First-principles data

When polar orthorhombic Hf0.5Zr0.5O2 (space group 29) with a cation-site Ge fraction of 3.12% (relaxed lattice parameters and positions (zero stress), one Zr16Hf15GeO64 SQS, no configurational averaging) is calculated with r2SCAN+rVV10, the cell volume normalized per cation site is 33.46 Å³ and the avg. polar displacement of anions vs. ideal fluorite lattice sites is 0.267 Å.
We ran HSE06-D3(BJ)//r2SCAN+rVV10 on the etch step HF(g) → F (on 1 Hf) + H (on 1 O) (HF splitting its H-F bond, starting over Hf and O) on fluorinated monoclinic HfO2(001), with 7.6 bridging F per nm² (surface area of 1.06 nm² per cell) (remark: not checked against measurements; the surface is metastable, as it has a lower form) and found that its reaction energy from the separated reactants to the product is -1.54 eV.
When the Σ15 (5-12)[11-2] symmetric tilt grain boundary in rock-salt MgO is calculated with r²SCAN, the largest cavity radius, center to nearest nucleus is 2.58 Å.
When Zr lattice sites left vacant at random in zirconium monosilicide (ZrSi) [No. 63] (concentration 12% on the zirconium sublattice, 6.2 per 100 sites overall) is calculated with GGA-PBEsol, the minimum interatomic distance r_min for Zr-Zr pairs is 3.27 Å, the minimum Zr–Si nearest-neighbor distance is 2.67 Å and the minimum interatomic distance r_min for Si-Si pairs is 2.35 Å.
We ran HSE on Si on Al's site in a stack of amorphous Al2O3 between Mo(110) electrodes (3.1 Å from the electrode's outer plane at interface 1, in the amorphous Al2O3, at a site bonded to 4 O, 8.9×10¹³ per cm²) (remark: one site in one model) and found that its number of electrons the electrode gains from the defect, from Bader analysis is 0.37 and its net atomic charge of Si from Bader analysis is 3.30 e.
When vacancy-compensated Pb-doped Pca2₁ Hf0.5Zr0.5O2, Pb on 9.38% of cation sites and vacancies on 4.69% of O sites (relaxed lattice parameters and positions (zero stress), one Zr15Hf14Pb3O61 SQS, no configurational averaging) is calculated with HSE (remark: not checked against measurements), the Hill bulk modulus, B_H is 157 GPa and the shear modulus (Voigt–Reuss–Hill average) is 83 GPa.
We ran BEEF-vdW on rev-vdW-DF2 geometries on an ordered monolayer of the alkyne C10H18 (R-C≡CH → RCC* + ½ H2, R = octyl) on pristine (110) facet of Mo (3.58 molecules per square nanometre, with 1 in the computational cell) (remark: not checked against measurements) and found that its per-molecule reaction energy ΔE_r (from the uncoated surface and gaseous reactant, ΔE_r < 0 favorable) is -3.51 eV and its work function of the unfunctionalized surface is 4.79 eV.
We ran HSE on S-phase Al2CuMg (remark: not checked against measurements) and found that its total Fermi surface area, summed over both spins is 25.1 Å⁻², its average Fermi velocity is 11.8 ×10⁵ m/s and its N(E_F) is 0.237 states/(eV atom).
We ran PBEsol + Landauer transport on interstitial H at the (112)[1-10] symmetric tilt grain boundary in C11b MoSi2 (solute coverage 1.22 atoms/nm²) (remark: the same calculation in r2SCAN missed its lab check on pure metals' clean boundaries; may not be converged; sensitive to the cell, as the crystal has few channels) and found that its solute contribution to the specific grain boundary resistance is -3.2 fΩ m², its AR is 10.5 fΩ m², its mean electron reflectance is 60.3 % and its Landauer conductance per unit area is 0.05726 ×10¹⁵ S/m².
When Al substituting for Si at the coincidence interface of C54 TiSi2(001) with Si-terminated 3C-SiC(111) (substituting on the most compressed Si site, one solute atom per 0.59 nm², matched at 3:7 surface cells, rotated by 10.7°, SiC strained by 1.6% and 1%, with a the shortest axis and c the longest) is calculated with r²SCAN (remark: not checked against measurements; an idealized interface, with no sites tried inside the SiC), the E_seg relative to a substitutional site in bulk TiSi2 (negative if bound) is -0.33 eV.
We ran r²SCAN on fluorine incorporated in place of oxygen in an amorphous oxide of In, Ga and Zn in the atomic ratio 2:1:2 (charge -1, as a fluoride ion, with two electrons trapped near it, with F bonded to Ga at 1.93 Å, Zn at 2.19 Å, Zn at 2.28 Å) (remark: a learned potential made the glass; in a larger cell the conduction band may take its electrons) and found that its highest harmonic LVM wavenumber of the defect in a rigid host is 397 1/cm and its Bader charge q_Bader of that F is -0.81 e.
We ran PBEsol + SOC + Boltzmann transport on fcc Ir(111) with a flat, clean surface (102 Å² surface cell) (remark: the same calculation in r2SCAN missed its lab check) and found that its 1 - p (0 for a specular surface) is 0.495, its (ρ − ρ_bulk)·d per surface of a thick film is 3.08 μΩ cm nm, its diffuse fraction (1 − p) for the unrelaxed atomic positions, 0 for mirror-like reflection is 0.497 and its slope of film resistivity versus inverse thickness per surface, thick-film limit, if surface scattering were fully diffuse is 6.23 μΩ cm nm.